Calculated properties

Calculations on a parallel bilayer of WGe2N4 in AbBcBbA BcCaCcB stacking (sites lettered from the bottom, anions in capitals) with HSE06 on r2SCAN+rVV10 geometries (remark: not checked against measurements) yield a site-averaged interlayer electrostatic potential difference φ_upper − φ_lower of 119.1 mV.
With rev-vdW-DF2 with spin-orbit coupling, we obtain for an α-In2Se3-like In2S3 homobilayer in AcBbA BcCaB registry (bottom layer tetrahedral side up, top layer tetrahedral side down) (in-plane lattice strained -4% along both axes, site letters run upward, cations lowercase and anions uppercase) (remark: not checked against measurements; a layer's own planes slip at some shifts, so it may keep its form only by symmetry) a site-averaged interlayer electrostatic potential difference φ_upper − φ_lower of -5.7 mV.